Calculated properties

Crystal & Functional & Remark & Thermochemical reaction threshold ΔE(0 K) [eV] \\
\hline
the gas-phase dissociative electron attachment e⁻ + HfCpH → HfCp⁻ + H & PBE0-D3(BJ)//ωB97X-D3(BJ) & not checked against measurements; a ground state's spin is unsure; a structure keeps a stray imaginary mode & 2.52 \\
gas-phase dissociative ionization e⁻ + AuMe(CO) → Au(CO) + CH3⁺ + 2 e⁻ & PBE0-D3(BJ)//ωB97X-D3(BJ) & not checked against measurements & 13.39 \\